DFT results

Crystal, Space group, System, measured, Functional, Remark, Result
ordered Ba0.75Sr0.25O2, "Fmmm, orthorhombic", -, -, PBEsol, doubtful, hole conductivity effective mass (directional harmonic mean) 0.970 mₑ
ε-InSe, "P-6m2, hexagonal", -, "InSe (γ, R3m): hole mass = 0.73 m_e (in the basal plane, photoluminescence)", GLLB-SC, -, hole conductivity effective mass (directional harmonic mean) 0.220 mₑ
Ca2MgSbBi, "Cmc21, orthorhombic", -, -, r²SCAN+SOC, -, hole conductivity effective mass (directional harmonic mean) 0.170 mₑ
scandium telluride (Sc2Te3), "R-3, rhombohedral", -, -, EV93, -, hole conductivity effective mass (directional harmonic mean) 0.216 mₑ
Rb3Lu2ScPo6, C2/m, -, -, PBEsol, doubtful: it relaxed to a cell whose proportions differ from the given one's by over 8%, hole conductivity effective mass (directional harmonic mean) 0.186 mₑ; modulus of rigidity (Hill average) 16.23 GPa; Hill-averaged Young's modulus 40.70 GPa; highest Γ-point phonon frequency of the simulation cell 178.5 cm⁻¹; ΔH_mix relative to RbScPo2 (R-3m) and RbLuPo2 (R-3m) 1.598 meV atom⁻¹; Hill-averaged Poisson ratio 0.254
SbTeBr, "P3m1, trigonal", "nanosheet, 1 layer", -, N12, -, hole conductivity effective mass (directional harmonic mean) 0.835 mₑ
lanthanum gold oxide (LaAuO), "P4/nmm, tetragonal", -, -, PBEsol, doubtful: the gap is so narrow that the bands may be inverted, hole conductivity effective mass (directional harmonic mean) 0.526 mₑ
ordered In0.25Al0.75Sb0.5As0.5, "P1, triclinic", -, -, HSE06, -, hole conductivity effective mass (directional harmonic mean) 0.198 mₑ; ΔH_mix relative to InAl3Sb4 (Cm) and InAl3As4 (Cm) 33.13 meV atom⁻¹
lithium magnesium titanium oxide (Li2MgTiO4), "I-4m2, tetragonal", -, -, HSE06, doubtful, hole conductivity effective mass (directional harmonic mean) 1.433 mₑ
TiTeSe4O12, "P-1, triclinic", -, -, r²SCAN, doubtful, hole conductivity effective mass (directional harmonic mean) 1.488 mₑ
yttrium tantalum oxide (YTaO4), "I41md, tetragonal", -, -, vdW-DF-cx, -, hole conductivity effective mass (directional harmonic mean) 2.041 mₑ
Cd2SnSiP4, I-4, -, -, LDA, -, hole conductivity effective mass (directional harmonic mean) 0.239 mₑ